lithium hafnate (C2/c, monoclinic) was studied in r2SCAN, where its formation enthalpy equals -3.01 eV atom⁻¹. In experiments on Li2HfO3 (C2/c), the formation enthalpy is -1774 kJ/mol (monoclinic, 298 K).
Within r2SCAN, dimolybdenum carbide (I4/mcm, tetragonal) is found to have a formation enthalpy of 0.22 eV atom⁻¹. In experiments on Mo2C (β, hexagonal, P63/mmc), the formation enthalpy is -46 kJ/mol (298 K).
Within r2SCAN, Sc₆SiS₅ (C2/m, monoclinic) is found to have a formation enthalpy of -1.92 eV atom⁻¹.
Cu2SnSeS2 (Cc) was studied in HSE06, where its formation enthalpy equals -0.43 eV atom⁻¹.
CdIn₄As₄Se (R3m, rhombohedral) was studied in HSE06+D3, where its formation enthalpy equals -0.36 eV atom⁻¹.
Within r2SCAN, cobalt aluminum oxide spinel is found to have a formation enthalpy of -2.72 eV atom⁻¹. Experiment gives it a formation enthalpy of -1948.9 kJ/mol (298 K).
Within r2SCAN, Gd5Te7 (C2/m) is found to have a formation enthalpy of -1.63 eV atom⁻¹.
LaY₃Sc₄O₁₂ (Pm, monoclinic) was studied in r²SCAN+rVV10, where its formation enthalpy equals -3.90 eV atom⁻¹.
Sr₂GaGeP (P2₁/m, monoclinic) was studied in r²SCAN+rVV10, where its formation enthalpy equals -0.87 eV atom⁻¹.
Within r2SCAN, Au₂Al₂Sn (P6₃/mmc, hexagonal) is found to have a formation enthalpy of -0.33 eV atom⁻¹.
KNi₂In₉ (P6/mmm, hexagonal) was studied in PBEsol, where its formation enthalpy equals -0.15 eV atom⁻¹.
Bi₇Ta₃O₁₈ (P1, triclinic) was studied in r²SCAN+rVV10, where its formation enthalpy equals -2.08 eV atom⁻¹.